{"formula": "rhombohedral Sn6AuCo3", "sg": "R-3m, no. 166", "xc": "HSE06", "formation energy per atom [eV atom⁻¹]": 0.09}
{"formula": "monoclinic PbInRh4La4", "sg": "C2/m, no. 12", "xc": "PBEsol", "average DOS within approximately ±0.2 eV of the Fermi level [states/eV per atom]": 0.783}